Compound, Symmetry, System, Theory, Result, measured
HfTaAu(100) slab, P4/nmm, 10.3 Å thick layer, r2SCAN, surface energy 2.28 J/m2, -
Pb, I41/amd, -, HSE06, calculated band gap 0.00 eV, "Pb (Fm-3m): band gap = 0 eV (a metal, no gap)"